Calculated properties

formula & symmetry & method & result \\
\hline
Th$_2$SbN$_2$ & I4/mmm, No. 139 & r2SCAN & formation energy -1.8 eV atom⁻¹ \\
YBiO$_4$ & P2$_1$/c, No. 14 & r2SCAN & root-mean-square displacement of yttrium atoms along a at 298 K 0.077 Å; Y rms displacement from equilibrium along b, ⟨u_b²⟩^(1/2), at 298 K 0.068 Å; rms thermal displacement of Y atoms parallel to c at 298 K 0.068 Å; root-mean-square displacement of bismuth atoms along a at 298 K 0.060 Å; Bi rms displacement from equilibrium along b, ⟨u_b²⟩^(1/2), at 298 K 0.061 Å; rms thermal displacement of Bi atoms parallel to c at 298 K 0.058 Å \\